DFT results

* Ga(CH3)3 adsorbed on the clean Cu$_{2}$O(111) surface, molecular adsorption, coverage 0.81 nm⁻²: r2SCAN+rVV10 (remark: partly dissociated, with a bond stretched by over 18%; at best metastable, as a reacted form is lower in r2SCAN+rVV10) d$_{min}$(Ga_ads-Cu_surf) 2.59 Å, d$_{min}$(Ga_ads-O_surf) 2.04 Å, d$_{min}$(C_ads-Cu_surf) 1.93 Å, largest change in d(Ga–C) from the free to the adsorbed molecule 0.408 Å